Calculated properties

crystal & system & theory & remark & result \\
\hline
SiOCH, modeled as methylated amorphous SiO$_2$ with 2.8 Si-CH$_3$ and 1.4 OH per nm² & inhibitor layer of 1,2,4-triazole (bound by triazole + OH* → C2H2N3* + H2O), 1.45 nm² surface unit cell & r2SCAN+rVV10 & this method missed its lab check on layers' densities and losses; another form might fill its gaps; one patch of a glass that a learned potential made; the slab may have a lower form; this layer may not form & full-layer coverage, until sites run out or further molecules gain over 0.6 eV less than the first 0.7 molecules per nm² \\
Al2O3 & recoiling Al atom, corundum structure, bonded to 6 O, 190-atom cell at 0 K, kicked along [1 -0.1 -0.9 0.02], 42° from pointing at a bonded neighbour, on a line that passes 0.5 Å from the Al atom 2.8 Å ahead, one trajectory after a recoil of 88.7 eV & r2SCAN molecular dynamics & - & ΔE$_{pot}$ at 406.73 fs (relative to the pristine crystal) 17.89 eV \\
dissociation of SiH$_2$N(C(CH$_3$)(NCH$_3$))(CH$_3$)* into Me-amd* and SiH$_2$* on Ru(10$\bar{1}$5) & Me-amd: N,N'-dimethylacetamidinate & r2SCAN+rVV10//rev-vdW-DF2 & the same calculation in rev-vdW-DF2 missed its lab check; further bonds break past the saddle & E$_a$ from the adsorbed reactant 0.24 eV \\
low-k organosilicate glass (SiCOH) with a 2:3 CH3:Si ratio (Si$_{27}$C$_{18}$O$_{45}$H$_{54}$ supercell) & reaction Si-CH3 + H2S → Si-SH + CH4 of one molecule with one Si-CH3 bond, transition state for one representative 1.84 Å Si–C bond, attacked Si coordinated by 3 O and 1 C, leaving C by 3 H and 1 Si at 111°, 111° and 111° to that bond & r2SCAN+rVV10 & the glass is a bond-switching model & q$_{Bader}$(attacked Si) 3.14 e; Bader charge q(C) of the leaving atom -0.58 e; q$_{Bader}$(S of the molecule) -0.47 e; net Bader charge on the transferring H 0.17 e \\